r2SCAN run on Sc2HfSi (P42/n, No. 86) (remark: the magnetic order is undecided) finished: largest atomic moment = 0.21 μB, magnetisation = 0.11 T, size of the spin polarisation at Fermi level = 7 %, lead of parallel spins over the best other order = 2 meV per magnetic atom
r2SCAN run on NiMoN2 (R3m, No. 160) finished: volume = 9.4 Å³ per atom
r2SCAN run on Co2Pd3Zn4 (P4/nmm) finished: volume = 13.3 Å³ per atom
r2SCAN+rVV10 run on Sb3S4 (P21/m, No. 11) finished: magnetic moment = 0.00 μB per atom
r2SCAN run on Ta4Ge (C2, No. 5) finished: formation energy = -0.18 eV per atom
r2SCAN+U run on Fe2WO6 (Cmc21, No. 36) finished: largest atomic moment = 3.68 μB, magnetisation = 0.00 T, lead of parallel spins over the best other order = -182 meV per magnetic atom
r2SCAN run on Cu2Zn3O4 (Pca21) finished: volume = 12.0 Å³ per atom
r2SCAN run on SnSi (F-43m) finished: volume = 27.2 Å³ per atom
PBEsol+DMFT at 600 K with a fixed double counting run on ordered LaFe2Sn0.5Ge1.5 (Amm2, No. 38), double counting: fixed, bands: pbesol, kelvin: 600 finished: magnetic ions' share of the states at the poorer edge of the gap by DMFT, taken as 0 if there is no gap or a wide band sets it = 0.00 %
PBEsol run on Ti2Co2NiCuIn2 (P4/nmm) finished: theoretical band gap = 0.00 eV
r2SCAN+rVV10 run on Mn5S8 (F-43m, No. 216) finished: density = 3.66 g/cm³, energy above competing phases = 28 meV/atom, cohesive energy = 4.09 eV/atom, states at Fermi level = 0.29 per eV per atom
r2SCAN run on Fe2Pd3CuAl6(110) surface (P4/mmm, No. 123) finished: surface energy = 1.57 J/m²